Relaxed structures from a DFT study of the gas-phase protolysis MoOCl3 + HCOOH → MoO(HCOO)Cl2 + HCl

They can include metastable forms and fragments. Learned potentials proposed many of the starting structures.

A free molecule (1 C, 2 Cl, 1 H, 1 Mo and 3 O atoms, doublet), relaxed in ωB97X-D3(BJ):
8
pbc="F F F"
Mo 0.522 0.697 0.218
Cl -0.732 2.433 0.95
Cl 1.532 0.343 2.212
O 1.644 1.297 -0.802
O -1.165 -0.042 -0.837
C -0.768 -1.234 -0.666
H -1.341 -2.092 -1.059
O 0.308 -1.402 -0.016

The reactants' complex (1 C, 3 Cl, 2 H, 1 Mo and 3 O atoms, doublet), relaxed in ωB97X-D3(BJ):
10
pbc="F F F"
Mo 0.794 1.081 0.517
Cl 1.324 2.287 2.368
Cl 0.435 -0.782 1.897
Cl -0.625 2.708 -0.205
O 2.217 1.043 -0.277
O -0.236 -0.071 -1.038
C -0.855 -1.116 -1.225
H -1.252 -1.351 -2.227
O -1.113 -2.027 -0.339
H -0.688 -1.772 0.528
